Computed values

## monoclinic In15RhTe8S16 (#8)
HSEsol results
V/N: 30.9 A^3/atom

## (111) MgCu2-type BaPd2 surface
r²SCAN results
energy of hydrogen adsorption with the regularized-restored SCAN (r²SCAN) functional: -0.84 eV
energy of oxygen adsorption with the regularized-restored SCAN (r²SCAN) functional: -0.61 eV
E_ads(H) − E_ads(O) (r2SCAN): -0.23 eV

## orthorhombic Y2Zn3 (#71)
r²SCAN results
formation energy from the elements: -0.35 eV per atom

## tetragonal BiAl2Se4 (#126)
r²SCANh results
formation energy from the elements: -0.90 eV per atom